Task: estimate the r²SCAN result for Mn2HgCd (space group I4/mmm).
Answer: computed band gap 0.00 eV

Q: What does HSE06 give for TlRuO4 (space group P2/c)?
A: The computed band gap is 1.70 eV.

Q: What does HSE06 give for Ba2V3(BF4)F18 (space group R3)?
A: The computed band gap is 4.56 eV.

Task: estimate the HSE06 result for cryolite-type K3DyF6 (remark: 4f levels left out).
Answer: computed band gap 8.71 eV